Simulation summary

| crystal | symmetry | case | theory | remark | result |
|---|---|---|---|---|---|
| UAs | Pm-3m | Si substituting for As, 1 in 16 | r²SCAN | - | electronic DOS in a window of about ±0.4 eV centered on the Fermi energy 1.135 states/eV per atom; degree of spin polarisation around EF 86.40 %; cell spin magnetic moment 46.42 μB; highest spin moment of any atom 2.735 μB |
| SnGe9Si6 | R3m, #160 | neutral v_Ge (site 2 of 9), relative to the pure elements, supercell of 48 atoms | MACE-MPA-0 (machine-learned potential) | - | formation energy E_f 2.19 eV |
| A15 Nb3Ir | - | Re_Nb, site fraction 1/24 | r²SCAN | - | cell length a 5.138 Å; doped-site bond distance d_avg, averaged over the 14 nearest neighbours 2.966 Å; volumetric strain based on volume per atom -0.720 % |
| BiAlO3 | Pnma | (100) surface, 8.1 Å film | r²SCAN | - | ionisation energy 5.76 eV |
| LaAuS2 (010) surface | C2/m, #12 | 9.2 Å thin film | HSE03 | - | electron affinity 3.27 eV |
| KTcO3 | P21/m, #11 | - | BEEF-vdW | doubtful | hole effective mass (harmonic mean over directions) 5.691 m_0 |
| AgCuIn4 | Fmmm | - | HSE | - | electronic DOS in a window of about ±0.4 eV centered on the Fermi energy 0.312 states/eV per atom |
| Al4P3As | P3m1 | (11-20) surface, 3.9 Å film | GW (G₀W₀@PBEsol) | - | theoretical band gap 3.72 eV |
| NiCu | C2/m | - | PET-OMat-S (machine-learned potential) | - | E_f 0.02 eV per atom |
| La2Cu4As2P | C2221, #20 | - | r²SCAN | - | E_f -0.69 eV per atom |
| CaFAt | P4/nmm | - | rVV10 | doubtful | hole effective mass (harmonic mean over directions) 0.662 m_0 |
| CoAgCu5 | I4mm | neutral Cu vacancy (site 5 of 5), 35-atom cell, from the pure elements | r²SCAN | doubtful: the cells may be in different spin or electronic states, so their differences needn't come from the stated change | formation energy E_f 0.83 eV |
| Fe3Co2 (110) surface | P4/mmm, #123 | 7.9 Å thin film | HSE | - | magnetic moment 2.55 μ_B/atom |
| Mg2Cd2Se3Te | R3m | (11-20) surface, 10.8 Å film | GGA-PBEsol | - | ionisation energy 5.51 eV |
| Zr5Ti3N8 | P2/m | neutral Ti vacancy (site 1 of 3), 32-atom cell, from the pure elements | r²SCAN | - | formation energy E_f 2.74 eV |
| Cd5SSe2Te2 (010) surface | Cm, #8 | 6.6 Å thin film | PBEsol+D3 | - | ionisation energy 5.53 eV |